First-principles data

Crystal; Space group; Theory; Bulk modulus [GPa]
Mn2STe; P3m1, trigonal; MACE-MPA-0 (machine-learned potential); 33
CoFe2Ni; Pmmm, orthorhombic; MACE-MPA-0 (machine-learned potential); 147